Simulation summary

With mBJ, we obtain for BaMg$_2$Bi$_2$ (P-3m1, No. 164) a band gap calculated with the modified Becke–Johnson potential of 1.29 eV. With r²SCAN, we obtain for Ba$_5$La$_3$As$_6$ (P1, No. 1) a magnetic moment per atom of 0.0 μB per atom. With r²SCAN, we obtain for Gd$_2$Th$_5$O$_{13}$ (P1, No. 1) a theoretical E$_g$ of 4.2 eV. With DFT-LDA, we obtain for η-MgZn$_2$ (compare: elements) a band gap calculated within the local density approximation of 0.00 eV. As measured, it has a band gap of 0 eV (metallic, no gap).